Simulation summary

[r2SCAN meta-GGA] RaSi2O5 (#15) (remark: or more): largest principal effective mass of holes = 50 m₀
[r2SCAN meta-GGA] YMoN2 (P-1): largest principal effective mass of holes = 2.04 m₀, separation ΔE between the top valence band and the next lower band at the hole band edge = 0.57 eV, smallest energy separation to the next band among states near the valence band maximum = 0.36 eV, energy separation between the VBM and the opposite-spin valence band edge = 0.00 eV
[r2SCAN+rVV10] SrSbO2Cl (#63) (remark: or more): largest principal effective mass of holes = 50 m₀
[r2SCAN+rVV10] AlAsO3 (R-3): largest principal effective mass of holes = 2.81 m₀, separation ΔE between the top valence band and the next lower band at the hole band edge = 1.21 eV, smallest energy separation to the next band among states near the valence band maximum = 1.11 eV, energy separation between the VBM and the opposite-spin valence band edge = 0.00 eV
[r2SCAN+rVV10] MgAl2Se2S2 (#166) (remark: or more): largest principal effective mass of holes = 50 m₀
[r2SCAN meta-GGA] CuPt-ordered Ga2AsP: largest principal effective mass of holes = 0.86 m₀, separation ΔE between the top valence band and the next lower band at the hole band edge = 0.00 eV, smallest energy separation to the next band among states near the valence band maximum = 0.00 eV, energy separation between the VBM and the opposite-spin valence band edge = 0.00 eV
[r2SCAN meta-GGA] CaTb2S4 (#122): largest principal effective mass of holes = 5.51 m₀, separation ΔE between the top valence band and the next lower band at the hole band edge = 0.00 eV, smallest energy separation to the next band among states near the valence band maximum = 0.00 eV, energy separation between the VBM and the opposite-spin valence band edge = 0.00 eV
[r2SCAN+rVV10] BaCdF4 (Cmc21) (remark: or more): largest principal effective mass of holes = 50 m₀
[a calculation of effective masses (r2SCAN on HSE06's structure, without spin-orbit coupling)] BaSrNBr (R3m) (remark: or more): largest principal effective mass of holes = 50 m₀
[r2SCAN meta-GGA] K2TeO3 (#147): largest principal effective mass of holes = 5.58 m₀, separation ΔE between the top valence band and the next lower band at the hole band edge = 0.44 eV, smallest energy separation to the next band among states near the valence band maximum = 0.25 eV, energy separation between the VBM and the opposite-spin valence band edge = 0.00 eV
[r2SCAN meta-GGA] CoAsS (#198): largest principal effective mass of holes = 0.57 m₀, separation ΔE between the top valence band and the next lower band at the hole band edge = 0.43 eV, smallest energy separation to the next band among states near the valence band maximum = 0.17 eV, energy separation between the VBM and the opposite-spin valence band edge = 0.00 eV
[r2SCAN+rVV10] CaAl2Se2S2 (#166) (remark: or more): largest principal effective mass of holes = 50 m₀